Computed values

MgZnBi4O12 [Pm] by MACE-MPA-0 (machine-learned potential) -> incompressibility 81 GPa
ruthenium iridium oxide (Ru₃IrO₈) [P2/m] by LDA -> calculated band-gap energy 0.00 eV